Ge dangling bond (backed by two Si and one Ge) with added OH near the interface of SiO2 on relaxed Si0.5Ge0.5(001), z = 1.4 Å into Si0.5Ge0.5, with z = 0 at interface 1 / r²SCAN (remark: one site in one model; the site was built around H, so may be tight; a lower structure may be missing; its depth differs with its charge; not checked against measurements) / free-radical OH binding energy (positive for binding), total charge 0 unchanged 3.54 eV / OH dissociation energy to the free OH radical, Fermi level at the valence-band edge of Si0.5Ge0.5 3.54 eV / OH binding energy vs. the free radical, positive when bound, EF at Si0.5Ge0.5 mid-gap 3.54 eV / energy released on binding a free OH radical, EF at the CBM of Si0.5Ge0.5 3.31 eV